Simulation summary

* Mo₃ReS₈ (Pmm2): r2SCAN+D3(BJ) enthalpy of formation -0.89 eV/atom
* ordered Sr₀.₂₅Ca₀.₇₅Se (Pm3̄m): DFT (LDA) (remark: doubtful: it includes the strain energy of another functional's geometry) mixing energy relative to SrSe and CaSe in the Fm3̄m structure 24.07 meV atom⁻¹